{"compound": "Mg2Pd5Ag", "space_group": "I4/mmm", "method": "r2SCAN", "Pd 4d electron count per atom (filled states)": 9.5, "occupied Pd 4d band center relative to the Fermi level [eV]": -2.42, "Ag 4d electron count per atom (filled states)": 9.9, "occupied Ag 4d band center relative to the Fermi level [eV]": -4.66}
{"compound": "triclinic Mg3O20Ti9", "space_group": "#1", "method": "r²SCAN+U", "magnetic moment [μB per atom]": 0.03}
{"compound": "orthorhombic GdMnRbSe3", "space_group": "#63", "method": "r²SCAN+rVV10", "hole effective mass along the b axis [m₀]": 1.7, "hole effective mass along c [m₀]": 4.2, "effective hole mass parallel to a [m₀]": 5.3}
{"compound": "SrCeBr6", "space_group": "C2/c", "method": "r²SCAN+rVV10", "effective density of states for holes at room temperature [cm⁻³]": 4e+20, "energy separation between the two highest valence bands [eV]": 0.01}
{"compound": "monoclinic FLaO3Se", "space_group": "#14", "method": "r2SCAN", "ΔEf [eV/atom]": -2.57}
{"compound": "orthorhombic CdCuO4Sn", "space_group": "#74", "method": "r²SCAN+U", "energy above the convex hull [meV/atom]": 21, "crystallographic density Dx [g/cm^3]": 6.67, "heat of formation with spin-orbit effects included [eV/atom]": -1.445}
{"compound": "TiRuSn", "space_group": "Pnma", "method": "r2SCAN", "electric field gradient Vzz at Ti [×10²¹ V/m²]": -2.06, "ηQ(Ti)": 0.05, "magnitude of CQ(Ti) [MHz]": 12.3, "highest-frequency Ti NQR line [MHz]": 2.63, "electric field gradient Vzz at Ru [×10²¹ V/m²]": 6.00, "ηQ(Ru)": 0.13}
{"compound": "orthorhombic Li4P3", "space_group": "#62", "method": "r2SCAN", "orbital-resolved DOS at EF for P 3p (eV⁻¹ per P atom)": 0.19}
{"compound": "monoclinic ordered K1.5Li0.5HfS3", "space_group": "#12", "method": "r²SCAN shifted to the HSE06 gap", "optical absorption edge at 1 μm⁻¹ (direct transitions only) [eV]": 3.54, "theoretical onset–gap separation (E_onset − E_gap) [eV]": 0.51, "optical absorption edge at 10 μm⁻¹ (direct transitions only) [eV]": 3.60, "direct optical absorption coefficient α at λ = 589 nm [per μm]": 0.00, "theoretical maximum power conversion efficiency of a 0.5 μm thick solar cell from direct absorption [%]": 1.1}
{"compound": "trigonal HfOZr", "space_group": "#156", "method": "r2SCAN", "average partial charge on zirconium by Bader partitioning [e]": 1.09, "average partial charge on oxygen by Bader partitioning [e]": -1.51}
{"compound": "tetragonal Br5Fr2Ni", "space_group": "#107", "method": "r²SCAN+U+rVV10", "electron density-of-states effective mass [m₀]": 2.8, "effective density of states in the conduction band at room temperature [cm⁻³]": 1.2e+20, "CB1–CB2 separation within the CBM spin channel [eV]": 4.68, "absolute energy difference between the majority- and minority-spin conduction band edges [eV]": 1.56, "hole effective mass [m₀]": 2.0, "DOS effective mass m*_DOS (holes) [m₀]": 3.1}
{"compound": "hexagonal Ge2Rh3Sc", "space_group": "#194", "method": "r2SCAN", "absorptive part of the interband relative permittivity at 0.5 eV": 38, "absorptive part of the interband relative permittivity at 0.75 eV": 12, "absorptive part of the interband relative permittivity at 1 eV": 23, "absorptive part of the interband relative permittivity at 1.25 eV": 25, "absorptive part of the interband relative permittivity at 1.5 eV": 21, "absorptive part of the interband relative permittivity at 2 eV": 16}
{"compound": "tetragonal Co4LiSb4V3", "space_group": "#121", "method": "r²SCAN shifted to the HSE06 gap", "n(E ⊥ c) at 589 nm": 6.67, "c-axis refractive index at 589 nm": 6.64}
{"compound": "Fe3Al2Si3", "space_group": "P-1", "method": "r2SCAN", "electron effective mass m* [m₀]": 3.30}
{"compound": "tetragonal ordered Mg2In2.5Al0.5", "space_group": "#83", "method": "r2SCAN", "hyperbolic bandwidth [eV]": 0.00, "average imaginary part of the interband relative permittivity (800–2500 nm)": 61}
{"compound": "monoclinic S4Te2Tl", "space_group": "#5", "method": "r²SCAN+rVV10", "mean Bader atomic volume of thallium [Å^3]": 30.5, "mean Bader atomic volume of tellurium [Å^3]": 25.4, "mean Bader atomic volume of sulfur [Å^3]": 30.0}
{"compound": "orthorhombic MoO6TeZn", "space_group": "#18", "method": "r²SCAN+rVV10", "modulus of elasticity in shear [GPa]": 34.0, "Young's modulus (Y) [GPa]": 87.9, "Poisson ratio (ν)": 0.29, "crystallographic density Dx [g/cm^3]": 5.51, "hydrostatic bulk modulus [GPa]": 63.8, "universal anisotropy factor AU": 1.3, "experiment": "density 5.412 g/cm³ (orthorhombic, from X-ray cell)"}
{"compound": "orthorhombic ordered Cd0.5Zn0.5O", "space_group": "#31", "method": "r2SCAN", "electron density-of-states effective mass [m₀]": 0.099, "effective density of states in the conduction band at room temperature [cm⁻³]": 7.8e+17, "energy separation between the two lowest conduction bands [eV]": 4.14, "hole effective mass [m₀]": 1.7, "DOS effective mass m*_DOS (holes) [m₀]": 2.6, "effective density of states for holes at room temperature [cm⁻³]": 1e+20}
{"compound": "orthorhombic AlB4Cr", "space_group": "#71", "method": "r2SCAN", "Cr 3d electron count per atom (filled states)": 5.0, "occupied Cr 3d band center relative to the Fermi level [eV]": -2.83, "Al 3p electron count per atom (filled states)": 1.4, "occupied Al 3p band center relative to the Fermi level [eV]": -8.92, "B 2p electron count per atom (filled states)": 2.7, "occupied B 2p band center relative to the Fermi level [eV]": -5.91}
{"compound": "cubic PdScZn2", "space_group": "#225", "method": "r2SCAN", "L* value": 77, "a*": 6, "CIELAB yellow-blue coordinate b*": 17, "C*": 18}
{"compound": "tetragonal AsCdLiS4", "space_group": "#82", "method": "r²SCAN+rVV10 shifted to the HSE06 gap", "optical absorption edge at 1 μm⁻¹ (direct transitions only) [eV]": 3.53, "theoretical onset–gap separation (E_onset − E_gap) [eV]": 0.31, "optical absorption edge at 10 μm⁻¹ (direct transitions only) [eV]": 3.86, "direct optical absorption coefficient α at λ = 589 nm [per μm]": 0.00, "theoretical maximum power conversion efficiency of a 0.5 μm thick solar cell from direct absorption [%]": 1.1}
{"compound": "triclinic C12H20Ca2CuN6O22", "space_group": "#2", "method": "r²SCAN+U+rVV10", "theoretical E_gap [eV]": 2.46}
{"compound": "monoclinic gold monosulfide", "space_group": "#12", "method": "r²SCAN+rVV10", "theoretical Eg^dir [eV]": 1.32, "theoretical Eg (with SOC) [eV]": 0.55}
{"compound": "K2SnCl6", "space_group": "P21/c", "method": "r²SCAN+rVV10", "modulus of elasticity in shear [GPa]": 6.6, "Young's modulus (Y) [GPa]": 17.4, "Poisson ratio (ν)": 0.32, "crystallographic density Dx [g/cm^3]": 2.79, "hydrostatic bulk modulus [GPa]": 16.3, "universal anisotropy factor AU": 1.1, "experiment": "K2SnCl6 (Fm-3m): bulk modulus 14.3 GPa; K2SnCl6 (cubic, Fm-3m): density 2.71 g/cm³"}